Crystal, Space group, System, Method, Remark, Result
rhombohedral Zn2Sc2O5, "R3m, rhombohedral", "neutral Zn antisite on the Sc site (ZnSc) (5-fold site), 36-atom cell, from the pure elements", r2SCAN+rVV10, -, defect formation energy 6.29 eV
cubic MoW2Ta, "Fm-3m, cubic", -, DFT-PBEsol, -, bulk modulus 284 GPa
Sr5CaZn4, P4/mmm, "(110) surface, 8.2 Å film", DFT-r2SCAN, -, surface energy 0.56 J/m2
LiIn2BiS2, I-4m2, -, DFT-r2SCAN, -, bulk modulus 37 GPa
monoclinic Cu3Sr, "C2/m, monoclinic", -, DFT-r2SCAN, -, density of states within about 0.4 eV of the Fermi level 0.431 states/eV per atom
orthorhombic Ni3La4Sb8, "Fmm2, orthorhombic", "Cd incorporated on the Sb sublattice (CdSb) (site 3 of 3), 1 in 16", DFT-HSE06, -, density of states within about 0.4 eV of the Fermi level 0.394 states/eV per atom
monoclinic Cd2ZnMg3Se3Te3, "Cm, monoclinic", -, DFT-PBEsol, -, bulk modulus 45 GPa
trigonal Al2SrGe2O8(10-11) surface, "P-3, trigonal", 11.9 Å film, r2SCAN+D3(BJ)-ATM, -, theoretical band gap 2.60 eV
monoclinic Bi3TeSe3(010) surface, "P2_1/m, monoclinic", 10.1 Å film, DFT-HSE06, -, work function 4.10 eV
orthorhombic BiLi9Sb2(001) surface, "Immm, orthorhombic", 13.9 Å film, WC, doubtful: it includes the strain energy of another functional's geometry, surface energy 0.67 J/m2
Mg2NiBr6, C2/m, "Cl substituting for Br (next to 2 Mg and 1 Ni), 1 in 18", PBE0, -, theoretical gap between filled and empty levels 4.343 eV; net spin moment of the cell 6 μB; largest spin moment on one atom 1.666 μB
tetragonal Ga2AuSe4, "P-42m, tetragonal", "Si incorporated on the Ga sublattice (SiGa), 1 in 8", HSE12s, -, density of states within about 0.4 eV of the Fermi level 0.375 states/eV per atom